Simulation summary

We ran r2SCAN on Li3N (space group P6/mmm) and found that its mass density is 1.33 g/cm³, its energy above the convex hull of competing phases is -252 meV/atom and its cohesive energy (E_coh) is 2.83 eV atom⁻¹. In experiments on it, the density is 1.27 g/cm³ (hexagonal, 298 K). We ran r2SCAN on ScIr2Si2 (space group I4/mmm) and found that its mass density is 10.33 g/cm³, its energy above the convex hull of competing phases is -4 meV/atom, its cohesive energy (E_coh) is 6.58 eV atom⁻¹ and its electronic density of states at the Fermi level N(EF) is 0.38 per eV per atom. We ran r²SCAN+rVV10 on BiTeI (space group P3m1) and found that its mass density is 6.68 g/cm³, its energy above the convex hull of competing phases is -33 meV/atom and its cohesive energy (E_coh) is 2.58 eV atom⁻¹. When BiTeI (P3m1) is measured, the density is 6.91 g/cm³ (experimental density). When KMo3Se3 (space group P63/m) is calculated with PBE, the mass density is 5.53 g/cm³, the energy above the convex hull of competing phases is -89 meV/atom and the cohesive energy (E_coh) is 4.68 eV atom⁻¹. We ran r2SCAN on Rb2Ba2Te3 (space group I213) and found that its mass density is 4.64 g/cm³, its energy above the convex hull of competing phases is 51 meV/atom and its cohesive energy (E_coh) is 3.45 eV atom⁻¹. We ran r²SCAN+rVV10 on RaCuN (space group P42/mmc) and found that its mass density is 8.20 g/cm³, its energy above the convex hull of competing phases is 134 meV/atom, its cohesive energy (E_coh) is 3.79 eV atom⁻¹ and its electronic density of states at the Fermi level N(EF) is 0.21 per eV per atom. We ran PBE on YAuSi (space group P63mc) and found that its mass density is 8.37 g/cm³, its energy above the convex hull of competing phases is -71 meV/atom, its cohesive energy (E_coh) is 4.78 eV atom⁻¹ and its electronic density of states at the Fermi level N(EF) is 0.45 per eV per atom. When barium disilicate (space group Pmn21) is calculated with r²SCAN+rVV10, the mass density is 3.81 g/cm³, the energy above the convex hull of competing phases is -2 meV/atom and the cohesive energy (E_coh) is 6.48 eV atom⁻¹. Measurements on BaSi2O5 (sanbornite, Pnma) find a density of 3.77 g/cm³ (single crystal, calculated from X-ray cell). We ran r2SCAN on calcium chloride iodide (space group P4/nmm) and found that its mass density is 3.89 g/cm³, its energy above the convex hull of competing phases is 80 meV/atom and its cohesive energy (E_coh) is 3.77 eV atom⁻¹. We ran r2SCAN on MgTeO4 (space group I41md) and found that its mass density is 5.41 g/cm³, its energy above the convex hull of competing phases is 47 meV/atom and its cohesive energy (E_coh) is 4.28 eV atom⁻¹. We ran r2SCAN on SrAu2O2 (space group I41/amd) and found that its mass density is 9.73 g/cm³, its energy above the convex hull of competing phases is 158 meV/atom and its cohesive energy (E_coh) is 4.10 eV atom⁻¹. When YRhSb (space group Pnma) is calculated with r2SCAN, the mass density is 8.17 g/cm³, the energy above the convex hull of competing phases is -56 meV/atom, the cohesive energy (E_coh) is 5.14 eV atom⁻¹ and the electronic density of states at the Fermi level N(EF) is 0.45 per eV per atom. We ran r2SCAN on Cu3Mg2TaO6 (space group C2/m) and found that its mass density is 6.07 g/cm³, its energy above the convex hull of competing phases is 23 meV/atom and its cohesive energy (E_coh) is 5.45 eV atom⁻¹. We ran r2SCAN on HfZrO2 (space group P321) and found that its mass density is 9.90 g/cm³, its cohesive energy (E_coh) is 7.28 eV atom⁻¹ and its electronic density of states at the Fermi level N(EF) is 0.02 per eV per atom. When Er2MgCu2 (space group P4/mbm) is calculated with r2SCAN, the mass density is 7.80 g/cm³, the energy above the convex hull of competing phases is -17 meV/atom and the electronic density of states at the Fermi level N(EF) is 0.96 per eV per atom. When HfTiN2 (space group R-3m) is calculated with r2SCAN, the mass density is 9.95 g/cm³, the energy above the convex hull of competing phases is 41 meV/atom, the cohesive energy (E_coh) is 7.05 eV atom⁻¹ and the electronic density of states at the Fermi level N(EF) is 0.39 per eV per atom.